freestanding ZrO2 membrane with (001) faces and 5 cation layers, derived from the antipolar orthorhombic Pbca polymorph, Miller indices referred to a 10.1 × 5.3 × 5.1 Å cell, clean surface
functional: r²SCAN+rVV10
remark: this method missed its lab check
change from the bulk in the spacing between cation layers 1 and 2 (counted from the surface, mean of both faces): -1.6 %
change from the bulk in the spacing between cation layers 2 and 3 (counted from the surface, mean of both faces): 0.0 %

(110) slab in vacuum with 16 cation layers cleaved from bulk rock-salt MgO (space group Fm-3m), nothing adsorbed on either face
functional: r²SCAN+rVV10
remark: this method missed its lab check
change from the bulk in the spacing between cation layers 1 and 2 (counted from the surface, mean of both faces): -13.3 %
change from the bulk in the spacing between cation layers 2 and 3 (counted from the surface, mean of both faces): 6.5 %
change from the bulk in the spacing between cation layers 3 and 4 (counted from the surface, mean of both faces): -2.3 %
change from the bulk in the spacing between cation layers 4 and 5 (counted from the surface, mean of both faces): 1.0 %
change from the bulk in the spacing between cation layers 5 and 6 (counted from the surface, mean of both faces): -0.4 %
change from the bulk in the spacing between cation layers 6 and 7 (counted from the surface, mean of both faces): 0.2 %

vacuum-separated HfO2 (-101) slab containing 8 cation layers and constructed from the monoclinic structure (space group P21/c), uncovered surfaces, 2×1 periodic cell
functional: r²SCAN+rVV10
remark: this method missed its lab check
change from the bulk in the spacing between cation layers 1 and 2 (counted from the surface, mean of both faces): -9.3 %
change from the bulk in the spacing between cation layers 2 and 3 (counted from the surface, mean of both faces): -0.9 %
change from the bulk in the spacing between cation layers 3 and 4 (counted from the surface, mean of both faces): 0.8 %
change from the bulk in the spacing between cation layers 4 and 5 (counted from the surface, mean of both faces): -1.3 %

unsupported 6-cation-layer slab model of the rutile (P42/mnm) TiO2 (100) surface, (2×2) surface cell of 54 Å², 8 H2O adsorbed per side
functional: r²SCAN+rVV10
remark: not checked against measurements
change from the bulk in the spacing between cation layers 1 and 2 (counted from the surface, mean of both faces): -0.3 %
change from the bulk in the spacing between cation layers 2 and 3 (counted from the surface, mean of both faces): 1.0 %
change from the bulk in the spacing between cation layers 3 and 4 (counted from the surface, mean of both faces): -0.5 %

substrate-free Hf0.5Zr0.5O2 film with a thickness of 6 cation layers, cut parallel to the (001) plane of the polar Pca21 crystal, P ∥ c, alternating Hf/Zr planes, 4 H2O(ads) per face and 1 H⁺ moved (P+ face → P− face) per 26 Å²
functional: r²SCAN+rVV10
remark: not checked against measurements
change from the bulk in the spacing between cation layers 1 and 2 (counted from the polarization's positive face): -0.3 %
change from the bulk in the spacing between cation layers 2 and 3 (counted from the polarization's positive face): -0.5 %
change from the bulk in the spacing between cation layers 3 and 4 (counted from the polarization's positive face): -0.2 %
change from the bulk in the spacing between cation layers 4 and 5 (counted from the polarization's positive face): 0.1 %
change from the bulk in the spacing between cation layers 5 and 6 (counted from the polarization's positive face): -0.8 %

7-cation-layer free-standing (10-10) slab of hexagonal wurtzite GaN (P63mc), nothing adsorbed on either face
functional: r²SCAN+rVV10
remark: this method missed its lab check
change from the bulk in the spacing between cation layers 1 and 2 (counted from the surface, mean of both faces): -2.8 %
change from the bulk in the spacing between cation layers 2 and 3 (counted from the surface, mean of both faces): -0.6 %
change from the bulk in the spacing between cation layers 3 and 4 (counted from the surface, mean of both faces): -0.3 %

unsupported 6-cation-layer slab model of the rutile (P42/mnm) SnO2 (101) surface, Cl substituted for O at 2 Cl per O, 1 O replaced per 27 Å² on each face
functional: r²SCAN+rVV10
remark: not checked against measurements
change from the bulk in the spacing between cation layers 1 and 2 (counted from the surface, mean of both faces): 0.2 %
change from the bulk in the spacing between cation layers 2 and 3 (counted from the surface, mean of both faces): -0.1 %
change from the bulk in the spacing between cation layers 3 and 4 (counted from the surface, mean of both faces): -0.1 %

unsupported 10-cation-layer slab model of the rutile (P42/mnm) GeO2 (100) surface, nothing adsorbed on either face
functional: r²SCAN+rVV10
remark: this method missed its lab check
change from the bulk in the spacing between cation layers 1 and 2 (counted from the surface, mean of both faces): 0.0 %
change from the bulk in the spacing between cation layers 2 and 3 (counted from the surface, mean of both faces): 0.3 %
change from the bulk in the spacing between cation layers 3 and 4 (counted from the surface, mean of both faces): 0.2 %
change from the bulk in the spacing between cation layers 4 and 5 (counted from the surface, mean of both faces): 0.1 %
change from the bulk in the spacing between cation layers 5 and 6 (counted from the surface, mean of both faces): 0.1 %